Calculated properties

Formula & Symmetry & System & Functional & Remark & Result & experiment \\
\hline
In$_2$GaAl$_3$N$_6$ & Cm & -1.6% [010] uniaxial strain & PBEsol & - & strain energy per atom 2.469 meV atom⁻¹; uniaxial stress (tension positive) -3.989 GPa & - \\
Li$_2$PdP$_2$O$_7$ & Imma & +1.5% [100] uniaxial strain & PET-OMAD-S (machine-learned potential) & - & strain energy per atom 0.224 meV atom⁻¹; uniaxial stress (tension positive) 0.323 GPa & - \\
Nb$_5$TiN$_6$ & P$\bar{3}$m1 & - & LDA & doubtful: it includes the strain energy of another functional's geometry & formation energy per atom -1.49 eV atom⁻¹ & - \\
hexagonal diamond silicon & - & - & Stillinger-Weber (force field) & - & Hill-averaged shear modulus G$_H$ 47.96 GPa; Hill Young's modulus E$_H$ 124.3 GPa; total energy with respect to the R$\bar{3}$ structure -186.8 meV atom⁻¹ & Si (Fd-3m): shear modulus 64 GPa (300 K); Si (phase not stated): Young's modulus 170 GPa (polycrystal, 298 K, polysilicon, uncertainty 10 GPa) \\